hybrid DFT (HSE06) gives the Si dangling bond backed by Si_2O, with added CH₃, in the interface region of HfO₂ on a Si(001) substrate (0.5 Å into the Si from interface 1, the upper (001) face of Si against HfO2) (remark: one site in one model; the site was built around H, so may be tight; a lower structure may be missing; not checked against measurements) a passivation reaction energy (negative if exothermic) exchanging atoms with graphite and H2 molecules (Fermi level at mid-gap of Si) of -1.69 eV and an energy of passivation by CH₄ with elimination of 1/2 H₂ (E_F midway between the Si VBM and CBM, negative if exothermic) of -0.32 eV.